{"formula": "CuZnP2O7", "sg": "P-1", "xc": "r2SCAN meta-GGA", "phonon cut-off frequency ν_max [1/cm]": 1239, "highest LO phonon frequency at Γ [1/cm]": 1239, "mean phonon frequency [1/cm]": 486, "Debye temperature from the first moment of the phonon density of states [K]": 933, "width of the widest forbidden frequency range between phonon bands [1/cm]": 173, "vibrational zero-point energy [meV atom⁻¹]": 90.4}
{"formula": "HgCd4S5", "sg": "R3m", "xc": "r2SCAN+rVV10", "phonon cut-off frequency ν_max [1/cm]": 300, "mean phonon frequency [1/cm]": 169, "Debye temperature from the first moment of the phonon density of states [K]": 324, "width of the widest forbidden frequency range between phonon bands [1/cm]": 52, "vibrational zero-point energy [meV atom⁻¹]": 31.4, "mass-specific isochoric heat capacity at 298 K [J/(g K)]": 0.286}
{"formula": "RbZn2HP2O8", "sg": "#2", "xc": "r2SCAN meta-GGA", "average on-site IFC (Rb) [N/m]": 38, "average on-site IFC (Zn) [N/m]": 192, "average on-site IFC (H) [N/m]": 209, "average on-site IFC (P) [N/m]": 1029, "average on-site IFC (O) [N/m]": 365}
{"formula": "ScFe6Ge4", "sg": "R-3m", "xc": "r2SCAN meta-GGA", "root-mean-square displacement of Sc along one axis at 298 K [Å]": 0.077, "root-mean-square displacement of Fe along one axis at 298 K [Å]": 0.075, "root-mean-square displacement of Ge along one axis at 298 K [Å]": 0.075}
{"formula": "Bi2SeS2", "sg": "Immm", "xc": "HSE06+SOC", "intrinsic a-axis thermopower at room temperature [μV K⁻¹]": -176, "intrinsic a-axis thermopower at 600 K [μV K⁻¹]": -235, "intrinsic a-axis thermopower at 900 K [μV K⁻¹]": -226, "intrinsic Seebeck coefficient along the b axis at room temperature [μV K⁻¹]": 112, "intrinsic Seebeck coefficient along the b axis at 600 K [μV K⁻¹]": 81, "intrinsic Seebeck coefficient along the b axis at 900 K [μV K⁻¹]": 55}
{"formula": "zinc tungstate", "sg": "#15", "case": "n-type carriers", "xc": "HSE06+SOC", "Seebeck coefficient at room temperature and a carrier concentration of 1e+18 cm⁻³ [μV K⁻¹]": -662, "Seebeck coefficient at room temperature and a carrier concentration of 1e+19 cm⁻³ [μV K⁻¹]": -464, "Seebeck coefficient at room temperature and a carrier concentration of 1e+20 cm⁻³ [μV K⁻¹]": -268, "Seebeck coefficient at room temperature and a carrier concentration of 1e+21 cm⁻³ [μV K⁻¹]": -102}
{"formula": "AgGaTeSe", "sg": "I212121", "case": "holes", "xc": "r2SCAN+SOC", "remark": "The undoped crystal's own electrons and holes change the coefficient by 10 μV/K or more up to 10¹⁸ per cm³ at 900 K, and the second set's often at heavier doping and lower temperature too. Those values hang on the gap, and on giving electrons and holes the same relaxation time. r2SCAN usually makes a gap too narrow. HSE06 gives these bands a gap of 1.18 eV", "maximum power factor divided by relaxation time at room temperature [×10¹⁰ W/(m K² s)]": 6.3, "maximum power factor divided by relaxation time at 600 K [×10¹⁰ W/(m K² s)]": 20, "maximum power factor divided by relaxation time at 900 K [×10¹⁰ W/(m K² s)]": 32}
{"formula": "tetragonal yttrium oxychloride", "sg": "#129", "case": "at 600 K", "xc": "r2SCAN meta-GGA", "lattice thermal conductivity κ_L in the a direction [W m-1 K-1]": 3.6, "κ_L along b [W m-1 K-1]": 3.6, "c-axis phonon thermal conductivity k_ph [W m-1 K-1]": 0.89}